BiSbP2S2 [P1]
functional: HSE06+D3(BJ)
remark: doubtful: it includes the strain energy of another functional's geometry
energy of mixing ΔE_mix (reference states: SbPS and BiPS, both in space group P1): 6.407 meV per atom

Pt2Cu3Al3 [P-62m]
functional: SCAN+rVV10
D(E) averaged from about 0.2 eV below to about 0.2 eV above EF: 0.255 states/eV per atom

MgMnSn [P4/nmm]
functional: AM05
total magnetic moment per atom: 0.82 μB per atom

FeRu2Al [R-3m]
functional: GGA-PBEsol
second-order elastic constant C33: 440.0 GPa
second-order elastic constant C44: 110.0 GPa
highest phonon frequency at q = 0 for the cell used in the calculation: 349.6 cm⁻¹
maximum atom-resolved spin moment: 2.740 Bohr magnetons
Poisson's ratio from the Hill-averaged bulk and shear moduli: 0.282
polycrystalline longitudinal sound velocity: 6.617 km/s